transition-state theory on rev-vdW-DF2//r²SCAN+rVV10 (no better than guessing on published processes) gives the initial uptake of Hf(NO3)4 with no inhibitor on bare cubic TaN(100), distorted versus amorphous SiO2 with 4.1 OH per nm² (under 10 Pa of precursor) (remark: this method missed its lab check on sticking probabilities; first steps on ideal surfaces, not a film's selectivity; one patch of a glass that a learned potential made; the slab has a lower form; this approach missed its lab check on selectivity; uptake on TaN(100) may be too high) a log10 of the uptake rate on TaN(100) over that on SiO2 (150 °C) of 4.7, a log10 of the uptake rate on TaN(100) over that on SiO2 (250 °C) of 5.0 and a log10 of the uptake rate on TaN(100) over that on SiO2 (350 °C) of 5.2.